Simulation summary

We ran G0W0@ωB97X-D3(BJ)//ωB97X-D3(BJ) on gaseous BBr3(thf) (name: tribromo(tetrahydrofuran)boron) (remark: not checked against measurements) and found that its BE of occupied level 24 (levels counted from the highest, degeneracies grouped) is 26.6 eV and its BE of occupied level 25 (levels counted from the highest, degeneracies grouped) is 34.2 eV.